DFT results

compound; space group; system; functional; result
LuBiSc2O6; R32; on the lattice of TiBiSc2O6; PBE; theoretical smallest direct gap 1.930 eV
orthorhombic CoFe2Pd; Pmmm; -; r2SCAN; "density of states within about 0.2 eV of the Fermi level 0.782 states/eV per atom; mean Fermi velocity 3.402 10⁵ m/s; spin polarisation near the Fermi level -69.51 %; largest spin moment on one atom 3.036 μB"